DFT results

clean Ru(0001), reaction Hf(MeCp)2Me(OMe) → C14H19HfO* + H* (by C-H scission; Hf(MeCp)2Me(OMe) = methoxo(methyl)bis(methylcyclopentadienyl)hafnium) at a full inhibitor layer of butanethiol (bound by BuSH → C4H9S* + ½ H2; 5.7 per nm²), less one molecule per cell,, 1.57 nm² cell
functional: rev-vdW-DF2//r2SCAN+rVV10
remark: not checked against measurements
reaction energy (from the separated reactants to the adsorbed products): 1.11 eV